Computed values

clean molybdenum (110) surface, H2O adsorbed on a full inhibitor layer of (dimethylamino)trimethylsilane (bound by SiMe3(NMe2) → SiC5H14N* + ½ H2; 2.0 per nm²), 1.54 nm² supercell, gas pressure 10 Pa by transition-state theory on optB88-vdW//r2SCAN+rVV10 (remark: r2SCAN+rVV10 missed its lab check on layers' densities and losses; includes a rearrangement of the surface) => log₁₀ of the equilibrium fractional surface coverage of the undissociated molecule at 250 °C, reactions excluded -8.8
bare W(110), tetrakis(dimethylamido)hafnium adsorbed on a full inhibitor layer of (diethylamino)trimethylsilane (bound by SiMe3(NEt2) → SiC7H18N* + ½ H2; 2.0 per nm²), 1.48 nm² cell, gas at 10 Pa by transition-state theory on optB88-vdW//r2SCAN+rVV10 (remark: not checked against measurements; its electronic state is in doubt; with estimated vibrations) => log₁₀ of the equilibrium fractional surface coverage of the undissociated molecule at 250 °C, reactions excluded -6.2
amorphous SiO2 with 4.1 OH per nm², tricarbonyl(trimethylenemethane)ruthenium adsorbed on a full inhibitor layer of trimethoxy(phenyl)silane (bound by SiPh(OMe)3 + H* → SiC8H11O2* + CH4O; 2.1 per nm²), less one molecule per cell,, 1.45 nm² cell, gas at 10 Pa by transition-state theory on optB88-vdW//r2SCAN+rVV10 (remark: not checked against measurements; one patch of a glass that a learned potential made; the reference layer relaxed to a lower form; the slab has a lower form; with estimated vibrations) => log₁₀ of the equilibrium fractional surface coverage of the undissociated molecule at 250 °C, reactions excluded -4.9
F-terminated TiN(111) (a full F monolayer on the sites of the next N layer), butanethiol adsorbed, 0.93 nm² supercell, gas pressure 10 Pa by transition-state theory on optB88-vdW//r2SCAN+rVV10 (remark: not checked against measurements) => log₁₀ of the equilibrium fractional surface coverage of the undissociated molecule at 250 °C, reactions excluded -7.9
AlN(0001), with NH2 on three in four of the top Al atoms and NH3 on the rest, MoF6 adsorbed, 1.00 nm² cell, gas at 10 Pa by transition-state theory on r2SCAN+rVV10 (remark: not checked against measurements; includes a surface proton's move; the polar slab has an unscreened field) => log₁₀ of the equilibrium fractional surface coverage of the undissociated molecule at 250 °C, reactions excluded -1.4
clean copper (111) surface, diethyl sulfide adsorbed, 0.88 nm² supercell, gas pressure 10 Pa by transition-state theory on optB88-vdW//r2SCAN+rVV10 (remark: not checked against measurements) => log₁₀ of the equilibrium fractional surface coverage of the undissociated molecule at 250 °C, reactions excluded -3.6
clean ruthenium (0001) surface, hexafluoroacetylacetone (enol) adsorbed, 1.01 nm² supercell, gas pressure 10 Pa by transition-state theory on optB88-vdW//r2SCAN+rVV10 (remark: not checked against measurements) => log₁₀ of the equilibrium fractional surface coverage of the undissociated molecule at 250 °C, reactions excluded 0.0
amorphous HfO₂ with 6.7 OH/nm², tetrakis(dimethylamido)hafnium adsorbed on a full inhibitor layer of pyrrole (bound by pyrrole + OH* → C4H4N* + H2O; 3.3 per nm²), less one molecule per cell,, 1.19 nm² supercell, gas pressure 10 Pa by transition-state theory on optB88-vdW//r2SCAN+rVV10 (remark: not checked against measurements; one patch of a glass that a learned potential made; with estimated vibrations) => log₁₀ of the equilibrium fractional surface coverage of the undissociated molecule at 250 °C, reactions excluded -2.5
hydroxylated m-ZrO₂(-111) slab carrying 4.5 bridging OH per nm², bis(ethylcyclopentadienyl)ruthenium adsorbed on a full inhibitor layer of (dimethylamino)trimethylsilane (bound by SiMe3(NMe2) + H* → SiC3H9* + C2H7N; 3.0 per nm²), less one molecule per cell,, 1.33 nm² supercell, gas pressure 10 Pa by transition-state theory on ωB97M-V//r2SCAN+rVV10 (remark: not checked against measurements; with estimated vibrations) => log₁₀ of the equilibrium fractional surface coverage of the undissociated molecule at 250 °C, reactions excluded -2.9
amorphous Al₂O₃ with 7.2 OH/nm², tricarbonyl(trimethylenemethane)ruthenium adsorbed on a full inhibitor layer of acetic acid (bound by AcOH + OH* → C2H3O2* + H2O; 5.4 per nm²), less one molecule per cell,, 1.11 nm² supercell, gas pressure 10 Pa by transition-state theory on optB88-vdW//r2SCAN+rVV10 (remark: not checked against measurements; one patch of a glass that a learned potential made; the reference layer relaxed to a lower form; the slab has a lower form; with estimated vibrations) => log₁₀ of the equilibrium fractional surface coverage of the undissociated molecule at 250 °C, reactions excluded -7.0
OH-covered wurtzite CoO(0001) (5.7 bridging OH/nm²) as a model for the native oxide on Co, tetrakis(dimethylamido)hafnium adsorbed on a full inhibitor layer of aniline (bound by aniline + OH* → C6H6N* + H2O; 3.6 per nm²), 1.40 nm² supercell, gas pressure 10 Pa by transition-state theory on rev-vdW-DF2//r2SCAN+rVV10 (remark: not checked against measurements; this method nearly closes the oxide's gap; with estimated vibrations) => log₁₀ of the equilibrium fractional surface coverage of the undissociated molecule at 250 °C, reactions excluded -9.8
a-Si₃N₄ with 4.3 NH₂/nm² and 4.3 NH/nm², (3-aminopropyl)triethoxysilane adsorbed, 1.16 nm² supercell, gas pressure 10 Pa by transition-state theory on r2SCAN+rVV10 (remark: not checked against measurements; crowded by its periodic images; one patch of a glass that a learned potential made; the slab has a lower form) => log₁₀ of the equilibrium fractional surface coverage of the undissociated molecule at 250 °C, reactions excluded -4.5
bare NiSi(010), in the setting Pnma, whose b is the shortest axis, MoCl5 adsorbed on a full inhibitor layer of aniline (bound by aniline → C6H6N* + H*; 2.7 per nm²), less one molecule per cell,, 1.13 nm² cell, gas at 10 Pa by transition-state theory on rev-vdW-DF2//r2SCAN+rVV10 (remark: not checked against measurements; the slab has a lower form; with estimated vibrations) => log₁₀ of the equilibrium fractional surface coverage of the undissociated molecule at 400 °C, reactions excluded 0.0
bare Pt(111), bis(cyclopentadienyl)dimethylhafnium adsorbed, 1.07 nm² cell, gas at 10 Pa by transition-state theory on r2SCAN+rVV10 (remark: a lower, reacted state exists; its electronic state is in doubt) => log₁₀ of the equilibrium fractional surface coverage of the undissociated molecule at 250 °C, reactions excluded 0.0
2×1-reconstructed Si(100) with both atoms of each dimer terminated by one H apiece, (cyclopentadienyl)trimethoxohafnium adsorbed, 1.18 nm² supercell, gas pressure 10 Pa by transition-state theory on ωB97M-V//r2SCAN+rVV10 (remark: not checked against measurements) => log₁₀ of the equilibrium fractional surface coverage of the undissociated molecule at 250 °C, reactions excluded -9.8
clean cobalt (0001) surface, MoO2Cl2 adsorbed on a full inhibitor layer of (dimethylamino)trimethylsilane (bound by SiMe3(NMe2) → SiC5H14N* + ½ H2; 2.0 per nm²), 1.47 nm² supercell, gas pressure 10 Pa by transition-state theory on rev-vdW-DF2//r2SCAN+rVV10 (remark: not checked against measurements; with estimated vibrations) => log₁₀ of the equilibrium fractional surface coverage of the undissociated molecule at 400 °C, reactions excluded 0.0
amorphous WO3 with 4.1 OH per nm² (a model of tungsten's native oxide), carrying the product of Mo(CO)6 → Mo(CO)5* + CO, H2 adsorbed, 1.46 nm² supercell, gas pressure 10 Pa by transition-state theory on r2SCAN+rVV10 (remark: not checked against measurements; one patch of a glass that a learned potential made; the precursor's own reaction is doubtful) => log₁₀ of the equilibrium fractional surface coverage of the undissociated molecule at 250 °C, reactions excluded -7.5
Cu native-oxide surrogate, Cu₂O(100) with 5.6 bridging OH per square nanometer, 3-hexyne adsorbed, 1.43 nm² supercell, gas pressure 10 Pa by transition-state theory on optB88-vdW//r2SCAN+rVV10 (remark: not checked against measurements) => log₁₀ of the equilibrium fractional surface coverage of the undissociated molecule at 250 °C, reactions excluded -5.5
amorphous Ta₂O₅ with 4.7 OH/nm², tricarbonyl(trimethylenemethane)ruthenium adsorbed on a full inhibitor layer of (dimethylamino)trimethylsilane (bound by SiMe3(NMe2) + H* → SiC3H9* + C2H7N; 3.9 per nm²), less one molecule per cell,, 1.27 nm² supercell, gas pressure 10 Pa by transition-state theory on ωB97M-V//r2SCAN+rVV10 (remark: not checked against measurements; one patch of a glass that a learned potential made; the slab has a lower form; with estimated vibrations) => log₁₀ of the equilibrium fractional surface coverage of the undissociated molecule at 250 °C, reactions excluded -9.5